compound, system, theory, Hirshfeld spin population on the methanethiolato ligand
gaseous AsCl2(SMe)⁺, "doublet, cation of: dichloro(methanethiolato)arsine", ωB97X-D3(BJ), 0.93
gaseous VCl3(SMe), name: trichloro(methanethiolato)vanadium, ωB97X-D3(BJ), -0.07